First-principles data

When V_Si near the interface of Si$_{0.5}$Ge$_{0.5}$ grown pseudomorphically on Si(001) (0.7 Å into the Si0.5Ge0.5 from interface 1, at a site bonded to 2 Ge + 2 Si, Fermi level at the VBM of Si0.5Ge0.5, against Si) is calculated with DFT-HSE06 (remark: one site in one model; not checked against measurements), the formation energy of the 0 charge state is 3.29 eV, the formation energy of the -1 charge state is 3.56 eV and the formation energy of the -2 charge state is 4.11 eV.

When CH$_3$N(CH)CH on the Al/Ir-terminated (110) surface of IrAl is calculated with optB88-vdW//rev-vdW-DF2 (remark: the same calculation in rev-vdW-DF2 missed its lab check), the E$_f$ [CH$_4$(g)/NH$_3$(g)/H$_2$(g) reference] is 2.83 eV.

We ran optB88-vdW//rev-vdW-DF2 on SiCl/Ir(111) (remark: the same calculation in rev-vdW-DF2 missed its lab check) and found that its E$_f$ [SiH$_4$(g)/HCl(g)/H$_2$(g) reference] is -2.97 eV.

When CH$_3$O adsorbed on the (0001) face of ruthenium with an existing adlayer of 1.3 EtCp/nm² (periodic surface cell of 1.59 square nanometres) is calculated with RPBE//rev-vdW-DF2 (remark: the same calculation in rev-vdW-DF2 missed its lab check on clean surfaces), the E$_f$ [CH$_4$(g)/H$_2$O(g)/H$_2$(g) reference] is 1.44 eV.

We ran DFT-HSE06 on substitutional N at the O site in amorphous InGaZnO$_4$ (parent site O, CN = 4: Zn 1.97 Å, In 2.06 Å, In 2.20 Å, In 2.21 Å, Fermi level: CBM, references: ½N$_2$, ½O$_2$) (remark: a learned potential made the glass; not checked against measurements, and a related check on crystals missed; a single hole may be bound too weakly; one site in one model) and found that its energy required to form the defect in charge state 0 is 4.90 eV.

When SiHN(C(CH3)(NCH3))(CH3) adsorbed on Co/Si-terminated CoSi(100) is calculated with optB88-vdW//rev-vdW-DF2 (remark: the same calculation in rev-vdW-DF2 missed its lab check), the formation energy ΔE$_f$ with respect to gaseous CH$_4$, NH$_3$, SiH$_4$ and H$_2$ is 2.19 eV.

We ran RPBE//rev-vdW-DF2 on AlCl2 adsorbed on Mo(321) (remark: the same calculation in rev-vdW-DF2 missed its lab check; some starts fell apart, so it may be short-lived) and found that its formation energy with Al(s), HCl(g) and H$_2$(g) as reference states is -3.86 eV.

When Al(CH$_3$)$_2$ClF* on Al-terminated Al$_3$Ti(110) is calculated with optB88-vdW//rev-vdW-DF2 (remark: the same calculation in rev-vdW-DF2 missed its lab check), the formation energy referenced to solid Al and gas-phase CH$_4$, HCl, HF and H$_2$ is -3.41 eV.

When interstitial O in amorphous In-Ga-Zn oxide (In:Ga:Zn = 1:3:6) (at a site where it rests at charge 0 as a peroxide ion, with O bonded to Ga at 1.94 Å, Ga at 1.97 Å, Zn at 2.35 Å, and O bonded to Zn at 2.06 Å, Zn at 2.32 Å, Zn at 2.49 Å, Fermi level at the conduction band minimum, against ½O2) is calculated with DFT-HSE06 (remark: a learned potential made the glass; not checked against measurements, and a related check on crystals missed; one site in one model), the energy required to form the defect in charge state 0 is 1.19 eV and the energy required to form the defect in charge state -2 is -1.66 eV.

We ran HISS on O-vacancy defect near the interface of an amorphous Al$_2$O$_3$ film on amorphous InGa$_3$Zn$_2$O$_8$ (d = 1.9 Å from interface 2 into a-Al$_2$O$_3$, local coordination 2 × Al, E$_F$ = E$_V$ (a-InGa$_3$Zn$_2$O$_8$), μ ref. O$_2$ molecule) (remark: one site in one model; not converged with the cell's size; a lower structure may be missing; not checked against measurements) and found that its formation energy of the +2 charge state is -2.98 eV.

We ran optB88-vdW//rev-vdW-DF2 on CH$_3$C(O)O/Ni(111) (remark: the same calculation in rev-vdW-DF2 missed its lab check) and found that its E$_f$ [CH$_4$(g)/H$_2$O(g)/H$_2$(g) reference] is 1.24 eV.

When Al(N(CH3)2)2 adsorbed on Al-terminated θ-CuAl2(001) precovered with 13.7 O per nm² (periodic surface cell of 1.46 square nanometres) is calculated with r²SCAN+rVV10//rev-vdW-DF2 (remark: the same calculation in rev-vdW-DF2 missed its lab check on clean surfaces; the surface itself rearranges; the layer rearranges into a higher form than its reference, and a lower one may exist; the layer has a lower arrangement that the search missed; may include a further rebuilding of the surface), the formation energy ΔE$_f$ with respect to solid aluminum and gaseous CH$_4$, NH$_3$ and H$_2$ is -0.14 eV and the change in adsorption energy relative to the clean surface (positive = weaker binding) is -2.12 eV.

When a substitutional nitrogen impurity (N_O) in an amorphous oxide of Ga and Zn in the atomic ratio 1:5 (site: O, original coordination: 2 Zn (1.88, 1.90 Å) + 1 Ga (1.98 Å), Fermi level: CBM, reference states: ½N$_2$ and ½O$_2$) is calculated with HSE06 (relaxed in HSE06) (remark: a learned potential made the glass; not checked against measurements, and a related check on crystals missed; one site in one model), the energy required to form the defect in charge state 0 is 4.65 eV.

When Cp adsorbed on Si-terminated IrSi(011) (axes b < a < c) is calculated with RPBE//rev-vdW-DF2 (remark: the same calculation in rev-vdW-DF2 missed its lab check), the formation energy relative to CH$_4$(g) and H$_2$(g) is 6.39 eV.

We ran rev-vdW-DF2 on SiCl$_2$I* on Si-terminated CoSi$_2$(111) (remark: this method missed its lab check) and found that its formation energy ΔE$_f$ with respect to gaseous HCl, SiH$_4$, HI and H$_2$ is -3.46 eV.

We ran RPBE//rev-vdW-DF2 on AlF$_2$/W(110) (remark: the same calculation in rev-vdW-DF2 missed its lab check) and found that its formation energy with Al(s), HF(g) and H$_2$(g) as reference states is -3.48 eV.

When a substitutional nitrogen impurity (N_O) in an amorphous oxide of In and Zn in the atomic ratio 1:1 (averaged over sites, Fermi level at E$_C$, chemical potentials from ½N$_2$ and ½O$_2$) is calculated with DD-PBE0 (remark: a learned potential made the glass; not checked against measurements, and a related check on crystals missed; a single hole may be bound too weakly), the energy required to form the defect in charge state 0 is 4.71 eV.

When C on Si's site near the interface of nitrided SiO2 on the polar faces of 4H-SiC (5.8 Å into the 4H-SiC from interface 1, the Si face, (0001), of 4H-SiC against nitrided SiO2, at a site bonded to 4 C, Fermi level at the VBM of 4H-SiC, against graphite and Si) is calculated with DFT-r2SCAN (remark: one site in one model; not checked against measurements), the formation energy of the +1 charge state is 3.92 eV, the formation energy of the 0 charge state is 3.64 eV, the formation energy of the -1 charge state is 6.59 eV and the formation energy of the -2 charge state is 9.55 eV.

When N_O in amorphous In-Ga-Zn-O (In:Ga:Zn = 1:1:2) (at an O site originally bonded to In at 2.04 Å, Zn at 2.07 Å, Zn at 2.10 Å, In at 2.17 Å, Fermi level at the conduction band minimum, against ½N2 and ½O2) is calculated with DFT-HSE06 (remark: a learned potential made the glass; not checked against measurements, and a related check on crystals missed; a single hole may be bound too weakly; one site in one model), the energy required to form the defect in charge state 0 is 4.61 eV.

When a water interstitial (H2O or 2 OH) in amorphous In-Ga-Zn oxide of atomic ratio In:Ga:Zn = 1:3:2 (at a site beside a void where it rests at charge 0 as two hydroxyls, with O bonded to Ga at 1.89 Å, Zn at 2.00 Å, Zn at 2.28 Å, and O bonded to Ga at 1.94 Å, Zn at 1.99 Å, Fermi level at the conduction band minimum, against water vapour) is calculated with HISS (remark: a learned potential made the glass; not checked against measurements, and a related check on crystals missed; without dispersion; one site in one model), the energy required to form the defect in charge state 0 is -1.10 eV.

When F_O in amorphous In-Ga-Zn-O (In:Ga:Zn = 1:1:4) (site: O, original coordination: 2 Ga (1.85, 1.85 Å) + 1 Zn (1.92 Å), Fermi level: CBM, reference states: ½F$_2$ and ½O$_2$) is calculated with HSE06 (relaxed in HSE06) (remark: a learned potential made the glass; not checked against measurements; one site in one model; the ion has left its site, so it's more like an interstitial near a neutral vacancy; includes a lasting rearrangement of the glass), the energy required to form the defect in charge state -1 is 0.71 eV.

When Mo(NH)I adsorbed on Mo/N-terminated β-Mo2N(001) is calculated with RPBE//rev-vdW-DF2 (remark: the same calculation in rev-vdW-DF2 missed its lab check; the program warned about an electronic state), the formation energy ΔE$_f$ with respect to solid molybdenum and gaseous HI, NH$_3$ and H$_2$ is -0.91 eV.

When V_Si near the interface of Si$_{0.75}$Ge$_{0.25}$ grown pseudomorphically on Si(001) (2.1 Å into the Si0.75Ge0.25 from interface 1, at a site bonded to 4 Si, Fermi level at the VBM of Si0.75Ge0.25, against Si) is calculated with HISS (remark: one site in one model; not checked against measurements), the formation energy of the -1 charge state is 5.27 eV and the formation energy of the -2 charge state is 6.22 eV.

We ran DFT-r2SCAN on a-In$_2$O$_3$:O_i (at a site where it rests at charge 0 as a peroxide ion, with O bonded to In at 2.20 Å, In at 2.49 Å, In at 2.58 Å, In at 2.65 Å, and O bonded to In at 2.21 Å, In at 2.27 Å, In at 2.31 Å, Fermi level at the conduction band minimum, against ½O2) (remark: a learned potential made the glass; not checked against measurements, and a related check on crystals missed; one site in one model) and found that its energy required to form the defect in charge state 0 is 0.67 eV and its energy required to form the defect in charge state -2 is 0.76 eV.

We ran rev-vdW-DF2 on the cyclic fragment cyclo[C(CH)CCCHCH] on the Si-terminated PtSi(011) slab (cell axes b < a < c) (remark: this method missed its lab check) and found that its formation energy relative to CH$_4$(g) and H$_2$(g) is 7.81 eV.

When TiI adsorbed on Al-terminated γ-TiAl(110) is calculated with optB88-vdW//rev-vdW-DF2 (remark: the same calculation in rev-vdW-DF2 missed its lab check), the formation energy with Ti(s), HI(g) and H$_2$(g) as reference states is -1.80 eV.

We ran optB88-vdW//rev-vdW-DF2 on SiBrCl2 adsorbed on Si-terminated Mo3Si(110) (remark: the same calculation in rev-vdW-DF2 missed its lab check) and found that its formation energy ΔE$_f$ with respect to gaseous HCl, SiH$_4$, HBr and H$_2$ is -3.95 eV.

When an O vacancy near the interface of amorphous HfO2 on amorphous InGaZnO4 (0.7 Å into the amorphous InGaZnO4 from interface 1, at a site bonded to 1 Hf + 1 In + 1 Zn, Fermi level at the VBM of amorphous InGaZnO4, against O2 molecules) is calculated with DFT-r2SCAN (remark: one site in one model; a nearby site is lower; a lower state of another sort isn't counted; not checked against measurements), the formation energy of the +1 charge state is 2.78 eV.

We ran r²SCAN+rVV10//rev-vdW-DF2 on Ru(OH) adsorbed on Ru/Si-terminated CsCl-type RuSi(110) (remark: the same calculation in rev-vdW-DF2 missed its lab check) and found that its formation energy with Ru(s), H$_2$O(g) and H$_2$(g) as reference states is 0.97 eV.

We ran r²SCAN+rVV10//rev-vdW-DF2 on C$_2$H$_5$/Pt(111) (remark: the same calculation in rev-vdW-DF2 missed its lab check) and found that its formation energy relative to CH$_4$(g) and H$_2$(g) is 0.66 eV.

When Mo(CH$_3$NCH$_2$) on Si-terminated hexagonal MoSi$_2$(10-11) is calculated with optB88-vdW//rev-vdW-DF2 (remark: the same calculation in rev-vdW-DF2 missed its lab check), the formation energy ΔE$_f$ with respect to solid molybdenum and gaseous CH$_4$, NH$_3$ and H$_2$ is 1.99 eV.

We ran DFT-HSE06 on F_O in amorphous In-Ga-Zn-O (In:Ga:Zn = 3:1:2) (parent site O, CN = 4: Ga 1.95 Å, In 2.08 Å, In 2.19 Å, In 2.27 Å, Fermi level: CBM, references: ½F$_2$, ½O$_2$) (remark: a learned potential made the glass; not checked against measurements; one site in one model) and found that its energy required to form the defect in charge state +1 is -0.63 eV and its energy required to form the defect in charge state -1 is -0.17 eV.